HSE06 ΔSCF on r2SCAN+rVV10 geometries gives a C atom (in C12H31N4W; bonded to 3 H and N; C-N 1.45 Å; one of 2 alike) of reacted W(NtBu)2(NMe2)2 (turned into C12H31N4W (with H from the slab, on O)) on α-quartz SiO2(0001) surface at a geminal hydroxyl coverage of 9.7 nm⁻² (coverage 0.70 × 10¹⁴ cm⁻²) (remark: not checked against measurements; other products may be lower) a core-level C 1s binding-energy shift (relative to C bonded to 3 H and N in gaseous W(NtBu)2(NMe2)2) of -0.31 eV.

PBEsol gives wurtzite AlN with 4.17% Lu on the cation sublattice (zero pressure, one Al46Lu2N48 SQS, single-domain state) (remark: the same calculation in r2SCAN+rVV10 missed its lab check) a piezoelectric strain coefficient d33 of 7.0 pm/V, a piezoelectric strain coefficient d31 of -2.9 pm/V, a piezoelectric strain coefficient d15 of -3.3 pm/V and a thin-film piezoelectric coefficient d33,f along c, substrate-clamped of 5.02 pm/V.

B2GP-PLYP-D3(BJ)//ωB97X-D3(BJ) gives the gas-phase dissociation YCl2(OiPr) → YCl(OiPr) + Cl (remark: not checked against measurements) a bond strength (BDE, 0 K) of 5.24 eV.

harmonic transition-state theory on optB88-vdW//rev-vdW-DF2 predicts that the reaction O2* → 2 O* on Ru(0001) precovered with 5.9 O per nm² (1.02 nm² cell) (remark: the same calculation in rev-vdW-DF2 missed its lab check on clean surfaces' barriers; no saddle, as the path falls straight to the products) has a log10 of the forward rate coefficient in s⁻¹ at 200 °C of 13.0, a log10 of the forward rate coefficient in s⁻¹ at 300 °C of 13.1, a log10 of the forward rate coefficient in s⁻¹ at 400 °C of 13.1 and a log10 of the site-normalized backward rate constant in s⁻¹ at unit coverages, 300 °C of -10.8.

PBEsol gives an anatase TiO2 supercell of 12 formula units with 1 Ti replaced by Be and 1 O vacancy (most stable of the configurations considered, cell and ions relaxed without stress, Cm (No. 8), a ≤ b along the ideal anatase axes) (remark: the same calculation in r2SCAN+rVV10 missed its lab check) a frequency of the a-polarised soft phonon of 79 cm^-1, a polar soft-mode frequency ω_SM along b of 287 cm^-1, a polar soft-mode frequency ω_SM along c of 336 cm^-1, a soft-mode fraction of the ionic dielectric constant along a of 0.32, a relative contribution of the soft mode to the lattice dielectric constant along b of 0.14 and a ratio of the soft-mode dielectric strength to the ionic permittivity along c of 0.29.

HSE06 on r2SCAN geometries predicts that interstitially incorporated Cd in amorphous SiO2 (charge state 0, averaged over the lowest-energy site in each cell) (remark: not checked against measurements; a learned potential made the glass) has an incorporation energy relative to an isolated Cd atom of 0.15 eV.

r²SCAN gives a-In-Ga-Zn-O (In:Ga:Zn = 3:1:2) containing an H_i defect (168-atom cell, configuration 4, Fermi energy at the conduction band edge, ½H2 reference) (remark: a learned potential made the glass; not checked against measurements; the trap may ionise in a larger cell; includes a lasting rearrangement of the glass) a formation energy at the energetically preferred site for a hydroxyl beside a pair of trapped electrons, net charge -1 of 0.46 eV.

PBEsol at r2SCAN's lattice gives the B–vacancy pair (B_{Si}–V_{Si}) in diamond cubic elemental silicon (Fd-3m) (charge +1, C3v symmetry, local vibrational mode: the only one, 2-fold degenerate) a vibrational wavenumber in the harmonic approximation using a cell with 64 sites and a single k point of 691 cm^-1.